Simulation summary

With harmonic transition-state theory on RPBE//rev-vdW-DF2, we obtain for dissociation of adsorbed Ni(NO) into Ni* and NO* on Ni(111) a log10 of the backward rate constant in site⁻¹ s⁻¹ at 300 °C and unit coverages of 10.2.
Calculations on MoCl5 adsorbed on a full inhibitor layer of butanethiol (bound by BuSH + OH* → C4H9S* + H2O; 5.7 per nm²), less one molecule per cell, on model of the native oxide film on cobalt, wurtzite CoO(0001) with bridging OH at a surface density of 5.7 nm⁻² (1.40 nm² surface unit cell) with transition-state theory on optB88-vdW//r2SCAN+rVV10 (remark: not checked against measurements; it binds more strongly between the inhibitors; its electronic state is in doubt; rates may be too high at low temperature; the adsorbed precursor has a lower state, perhaps behind a barrier; the adsorbed precursor is ionized, so this holds only at about one per cell; this method nearly closes the oxide's gap; with estimated vibrations) yield an Arrhenius activation energy of molecular desorption at 400 °C of 1.08 eV, a log10 of the molecular desorption rate constant in s⁻¹ at 250 °C of 6.0, a log10 of the molecular desorption rate constant in s⁻¹ at 400 °C of 8.3 and a log10 of the molecular desorption rate constant in s⁻¹ at 550 °C of 9.8.
Calculations on oxygen vacancy with 2 incorporated hydrogen atoms near the interface of amorphous Al₂O₃ on amorphous InGaZn₄O₇ (1.9 Å from interface 1 on the amorphous Al₂O₃ side) with r2SCAN (remark: one site in one model; the passivant doesn't stay bonded at the defect; its depth differs with its charge; this method missed its lab check) yield a relaxed O-H bond length, charge +4 of 0.990 Å, a harmonic wavenumber of the O-H stretching vibration for charge state +4 of 3228 cm^-1, an anharmonic ν̃(O–H) stretch, charge state +4 of 2892 cm^-1, an O-D stretch frequency in the harmonic approximation, charge state +4 of 2350 cm^-1 and an anharmonic O–D stretching-mode wavenumber (q = +4) of 2174 cm^-1.
With r2SCAN+rVV10, we obtain for the reaction [C4H12NSi]* + Ru(dmbd)(CO)3 → [C4H12NSi]Ru(dmbd)(CO)2* + CO (Ru(dmbd)(CO)3 = tricarbonyl(2,3-dimethylbutadiene)ruthenium) at a full inhibitor layer of bis(dimethylamino)dimethylsilane (bound by SiMe2(NMe2)2 + H* → SiC4H12N* + C2H7N; 0.7 per nm²) on model SiOCH: methylated a-SiO₂, 2.8 Si-CH₃ nm⁻², 1.4 OH nm⁻² (1.45 nm² surface unit cell) (remark: not checked against measurements; an unconfirmed saddle; one patch of a glass that a learned potential made; the slab may have a lower form) a TS energy relative to separated reactants of 1.15 eV and a surface reaction barrier starting from the adsorbed state of 1.76 eV.
Calculations on Ga on Si's site next to In on Si's site in diamond cubic Si (space group Fd-3m) (charge -1, spin 1/2, about C3v symmetry, nucleus: Si with 4 Si at 2.34 to 2.36 Å, 6.19 Å from the atom with the most spin, mean of 3 alike) with HSE06 (remark: the isotropic part lacks core polarization) yield a smallest-magnitude principal value of the ²⁹Si hyperfine tensor of -11.3 MHz, a ²⁹Si A-tensor principal component of second-largest magnitude of -11.8 MHz and a largest-magnitude principal value of the ²⁹Si hyperfine tensor of -20.6 MHz.
With rev-vdW-DF2, we obtain for Si-terminated IrSi(011) slab (axes b < a < c) carrying adsorbed PH a net QTAIM charge on the adsorbate of -0.21 e, a ΔΦ upon adsorption (1 adsorbate per 1.57 nm²) of -0.08 eV and a highest harmonic vibrational frequency of the adsorbate of 2236 cm^-1.
With HSE06+rVV10 on r2SCAN+rVV10 geometries, we obtain for single cadmium adatom on suspended monolayer MoSe₂ (1H polytype) without defects (remark: the same calculation in r2SCAN+rVV10 missed its lab check) an Eb at the lowest-energy site, relative to the free atom (positive = bound) of 0.26 eV and an energy of the transition state for crossing the sheet, with the free atom as zero of 4.45 eV.
Calculations on Cl adatom on clean Ti(0001) (0.84/nm² coverage) with RPBE (remark: the same calculation in r2SCAN+rVV10 missed its lab check; the slab's magnetism is unchecked) yield an E_ads (negative for stable adsorption) of -4.62 eV and an E(adsorbate/surface) − E(surface) − ½E(Cl₂) of -3.32 eV.
With PBE0-D3(BJ), we obtain for the gas-phase reaction Ru(EtCp)2 → Ru(EtCp) + EtCp a shortest Ru-C distance to the leaving ligand in the reactant of 2.169 Å, a longest Ru-C contact to the leaving ligand before dissociation, in the reactant of 2.181 Å, a total WMBO to the leaving ligand of 1.71, a net Bader charge on the leaving group in the reactant of -0.30 e and an electronic bond dissociation energy without fragment relaxation of 623 kJ mol⁻¹.
Calculations on a Hf atom (bonded to 6 O at 1.99 to 2.17 Å; 5.8 Å into the amorphous HfO2 from the interface) in a stack of HfO₂ on indium-terminated (001) InP with PBEsol ΔSCF on HSE06 geometries (remark: atoms' shifts narrowly missed their lab check; one small model of the interface; the frozen core made Hf's shifts 21% too large in test molecules) yield a ΔBE(Hf 4f) vs. the amorphous HfO₂ interior mean of -0.34 eV, an initial-state Hf 4f core-level shift with respect to the average line position inside the a-HfO₂ of -0.38 eV and a Hf 4f final-state shift vs. the mean BE inside the a-HfO₂ layer of 0.04 eV.
With scalar-relativistic MP2, we obtain for a pair of neutral Ne and Sn atoms in vacuum (lowest state found, E(AB) − E(A) − E(B)) (remark: not checked against measurements) a two-body interaction energy at 0.5 Å separation of 989.4 eV, a two-body interaction energy at 0.6 Å separation of 559.9 eV, a two-body interaction energy at 0.7 Å separation of 337.9 eV, a two-body interaction energy at 0.8 Å separation of 215.7 eV, a two-body interaction energy at 0.9 Å separation of 140.9 eV and a two-body interaction energy at 1 Å separation of 88.96 eV.
With rev-vdW-DF2, we obtain for one Ru atom filling a monovacancy 4.6 Å beneath the Nb(110) surface (remark: this method missed its lab check on pure metals) a substitution energy of Ru for Nb relative to bulk Ru and bulk Nb of -1.07 eV.